Calculations on gaseous V(OiPr)3 (name: triisopropoxovanadium) with ωB97X-D3(BJ) yield a Hirshfeld charge on V of 0.51 e, a least positive Hirshfeld charge on one isopropoxo ligand of -0.18 e, a most positive Hirshfeld charge on one isopropoxo ligand of -0.15 e, an unpaired spin population on vanadium from Hirshfeld analysis of 1.90, a lowest Hirshfeld spin population on one isopropoxo ligand of 0.01 and a highest Hirshfeld spin population on one isopropoxo ligand of 0.04.

With ωB97X-D3(BJ), we obtain for gaseous VOBr2 (name: dibromooxovanadium) a Hirshfeld charge on V of 0.51 e, a Hirshfeld charge on O of -0.26 e, a partial charge per Br atom (Hirshfeld) of -0.13 e, an unpaired spin population on vanadium from Hirshfeld analysis of 1.07, an unpaired spin population on oxygen from Hirshfeld analysis of -0.08 and a per-atom Br Hirshfeld spin population of 0.00.

With ωB97X-D3(BJ), we obtain for gaseous VO(OiPr) (name: isopropoxooxovanadium) a Hirshfeld charge on V of 0.66 e, a Hirshfeld (stockholder) charge of the terminal O directly attached to the central V of -0.44 e, a total Hirshfeld charge of the OCH(CH₃)₂ fragment of -0.23 e, an unpaired spin population on vanadium from Hirshfeld analysis of 2.12, a Hirshfeld spin population on the terminal O atom bonded to the central V of -0.13 and an integrated Hirshfeld spin density on the isopropoxy group of 0.01.

With ωB97X-D3(BJ), we obtain for gaseous V(OH)⁻ (quartet, anion of: hydroxovanadium) a Hirshfeld charge on V of -0.65 e, a charge on the hydroxy group from Hirshfeld population analysis of -0.35 e, an unpaired spin population on vanadium from Hirshfeld analysis of 2.98 and a Hirshfeld spin on the coordinated OH group of 0.03.

With ωB97X-D3(BJ), we obtain for gaseous V(vinyl)Cl3 (name: trichloro(vinyl)vanadium) a Hirshfeld charge on V of 0.37 e, a Hirshfeld (stockholder) charge on the ethenyl ligand of -0.02 e, a lowest Hirshfeld (stockholder) charge at any one chlorine centre of -0.13 e, a most positive stockholder (Hirshfeld) charge of any Cl atom of -0.11 e, an unpaired spin population on vanadium from Hirshfeld analysis of 0.97 and a Hirshfeld spin density on the vinyl ligand of -0.02.

With ωB97X-D3(BJ), we obtain for gaseous VF4⁻ (triplet, anion of: vanadium tetrafluoride) a Hirshfeld charge on V of 0.42 e, a partial charge per F atom (Hirshfeld) of -0.35 e, an unpaired spin population on vanadium from Hirshfeld analysis of 1.81 and a per-atom F Hirshfeld spin population of 0.05.

Calculations on gaseous VI4⁻ (triplet, anion of: vanadium tetraiodide) with ωB97X-D3(BJ) yield a Hirshfeld charge on V of 0.08 e, a partial charge per I atom (Hirshfeld) of -0.27 e, an unpaired spin population on vanadium from Hirshfeld analysis of 1.90 and a per-atom I Hirshfeld spin population of 0.03.